First-principles data

compound	symmetry	functional	remark	result
Re$_2$AuAgO$_8$	I-4, no. 82	r²SCAN	doubtful: it includes the strain energy of another functional's geometry	formation energy -1.19 eV/atom
ScVZn2	P4/mmm	PBEsol	-	volume 15.7 Å³/atom
InScAl2Sb4	Pmm2	PBEsol	-	density 4.547 g/cm³; mean distance to the nearest neighbour 2.715 Å; lattice constant a 4.454 Å; lattice constant b 8.841 Å; lattice constant c 6.500 Å; mean distance from the Sc site to its 4 nearest neighbours 2.821 Å
In$_2$PAs	P-4m2, no. 115	RPBE	-	volume 28.9 Å³/atom